wurtzite AlN in P63mc, Hf on Al's site, charge 0, spin 1/2, about Cs symmetry, nucleus: N with 3 Al at 1.87 to 1.90 Å and 1 Hf at 2.12 Å, 2.12 Å from the atom with the most spin | PBEsol on HSE06 geometries | ¹⁴N isotropic hyperfine coupling constant 18.1 MHz | ¹⁴N anisotropic hyperfine constant b (A∥ = a + 2b) 1.24 MHz | ¹⁴N nuclear quadrupole coupling constant -0.68 MHz | spin-up minus spin-down electron count in the atom's Voronoi cell 0.035 electrons